Simulation summary

formula & space group & system & method & remark & result \\
\hline
wurtzite AlN & P63mc & Co on Al's site, net spin 3 μB at charge -1 and 2 μB at charge -2 & DD-r2SCAN & such values missed their lab check & photoluminescence linewidth at 0 K for recombination of a valence-band hole with the defect in charge state -2 0.57 eV \\
bare Ir(111) substrate & - & ordered monolayer of the carboxylic acid C11H5F17O2 (R-COOH → RCOO* + ½ H2, R = 1H,1H,2H,2H-perfluorodecyl), Γ = 2.24 molecules nm⁻², 1/cell & BEEF-vdW on rev-vdW-DF2 geometries & not checked against measurements & surface work function prior to functionalisation 5.72 eV \\
gas-phase dissociation SeH(NHtBu)⁺ → SeH + NHtBu⁺ (rearranged) & - & - & ωB97M-V//ωB97X-D3(BJ) & not checked against measurements; the ion is at best metastable & dissociation energy D_0 -0.59 eV \\
iridium monosilicide (IrSi) & Pnma, orthorhombic & structure type MnP, lattice parameters b < a < c, [010] tensile test under uniaxial stress conditions & DFT-r2SCAN & - & length of the most stretched Ir–Si bond at 12.5% tensile strain 2.641 Å; length of the most stretched Ir–Si bond at 15% tensile strain 2.658 Å \\
amorphous indium gallium zinc oxide with an atomic ratio of In:Ga:Zn = 10:1:1 & - & O atom (bonded to 2 In and 1 Ga; 3.59 Å from the defect) at an O vacancy with one H 2.7 Å away (charge -1; as H on metal; the missing O was bonded to 3 In; the metals nearest to the vacant site are Ga at 1.6 Å, In at 2.1 Å, In at 2.1 Å, In at 2.2 Å and In at 3.9 Å) & DFT-r2SCAN & such values missed their lab check; a learned potential made the glass; it may ionize in a larger cell; metals trap two of the electrons, and in HSE06 such forms are almost never as stable as charge +1 & ¹⁷O C_Q 4.48 MHz; asymmetry η$_Q$ of the quadrupole coupling tensor 0.40 \\
amorphous SiO$_2$ surface with 4.1 OH groups per square nanometer & - & reaction O-H* + O-Nb(NtBu)(NEt2)2* → (O)2Nb(NtBu)(NEt2)* + HNEt2 (later ligand exchange; following O-H* + Nb(NtBu)(NEt2)3 → O-Nb(NtBu)(NEt2)2* + HNEt2; the grafted Nb is bonded to one O of the surface), 1.45 nm² surface cell & rev-vdW-DF2//r2SCAN+rVV10 & not checked against measurements; may be largely strain; one patch of a glass that a learned potential made & reaction energy to the separated products 0.20 eV; reaction energy to the bound products, pre-desorption -0.35 eV; desorption energy of the gas-phase product 0.56 eV \\
gaseous Rh(thd)(CO) & - & name: carbonyl(2,2,6,6-tetramethyl-3,5-heptanedionato)rhodium & G0W0@ωB97X-D3(BJ)//ωB97X-D3(BJ) & not checked against measurements & electron binding energy of occupied level 1, numbered downward from the highest with degenerate levels taken together 7.6 eV; electron binding energy of occupied level 2, numbered downward from the highest with degenerate levels taken together 7.9 eV; electron binding energy of occupied level 3, numbered downward from the highest with degenerate levels taken together 8.3 eV; electron binding energy of occupied level 4, numbered downward from the highest with degenerate levels taken together 9.0 eV; electron binding energy of occupied level 5, numbered downward from the highest with degenerate levels taken together 9.1 eV; electron binding energy of occupied level 6, numbered downward from the highest with degenerate levels taken together 10.1 eV \\
hydroxylated α-Al$_2$O$_3$(0001) with 15.3 bridging OH per nm² & - & reaction O-H* + Y(MeCp)3 → O-Y(MeCp)2* + MeCpH (first ligand exchange), 1.37 nm² surface cell & r2SCAN+rVV10 & - & net Hirshfeld charge on the reacting Y centre at the saddle point 0.75 e; post-reaction HOMO level of the slab relative to E$_{vac}$ (any gaseous by-product removed) -4.83 eV; lowest unoccupied energy level of the product slab with respect to vacuum, without any gaseous by-product -1.83 eV; post-step minus pre-step surface dipole moment per cell (outward positive, any released gas excluded) -0.89 e Å \\